Computed values

formula	space group	system	method	result
L11 NiCu	-	+2% biaxial strain parallel to (0001), zero out-of-plane strain	DFT-PBEsol	mean Fermi velocity 3.339 10⁵ m/s; largest spin moment on one atom 0.129 μB; mean in-plane stress, positive in tension 8.470 GPa
ordered Ba$_{0.5}$Sr$_{0.5}$HfO$_3$	P4/mmm	-	DFT-PBEsol	electron effective mass 0.46 electron masses
NbCr$_3$C$_4$	Pmmm	-	DFT-PBE	density of states within about 0.2 eV of the Fermi level 0.816 states/eV per atom; spin polarisation near the Fermi level 47.21 %; largest spin moment on one atom 1.434 μB
ordered Zn$_{0.5}$Cd$_{0.5}$WO$_4$	P2	under uniaxial strain of +0.8% in the [100] direction	SevenNet-l3i5 (machine-learned potential)	volume 12 Å³ per atom